DFT results

With r²SCAN+D3(BJ), we obtain for P incorporated on the S sublattice (P$_{S}$) in orthorhombic MgZn$_{3}$STe$_{3}$ (Amm2, No. 38) (site fraction 1/4) a substitution energy of 1.83 eV.

Calculations on Zr incorporated on the Nb sublattice (Zr$_{Nb}$) in tetragonal Nb$_{4}$FeP (P4/mcc, No. 124) (site fraction 1/16) with MACE-MPA-0 (machine-learned potential) yield a substitution energy of -0.14 eV.

Calculations on Mo incorporated on the In sublattice (Mo$_{In}$) (11-fold site) in trigonal Pd$_{2}$In$_{3}$ (P-3m1, No. 164) (site fraction 1/18) with DFT-PBEsol (remark: doubtful) yield a substitution energy of 2.74 eV.

Calculations on P incorporated on the S sublattice (P$_{S}$) in rhombohedral Pb$_{4}$SnSSe$_{4}$ (R3m, No. 160) (site fraction 1/4) with DFT-r2SCAN (remark: doubtful) yield a substitution energy of 1.54 eV.

Calculations on Zr substituting for W in δ-WN (P-6m2) (1 in 18) with r²SCAN-L (remark: doubtful: it includes the strain energy of another functional's geometry) yield a substitution energy of -3.67 eV.

With AM05, we obtain for Co incorporated on the Ru sublattice (Co$_{Ru}$) (14-fold site) in tetragonal NbRu$_{2}$RhAl$_{2}$ (P4mm, No. 99) (site fraction 1/8) (remark: doubtful: it includes the strain energy of another functional's geometry) a substitution energy of 0.40 eV.

With rev-vdW-DF2, we obtain for Ga incorporated on the Zn sublattice (Ga$_{Zn}$) (next to 4 Ir and 6 Zn) in monoclinic SrIr$_{5}$Zn$_{7}$ (C2, No. 5) (site fraction 1/14) (remark: doubtful: it includes the strain energy of another functional's geometry) a substitution energy of -0.28 eV.

Calculations on P substituting for S in TaNb4Se2S2 (C2/m) (1 in 6) with DFT-PBEsol yield a substitution energy of 0.14 eV.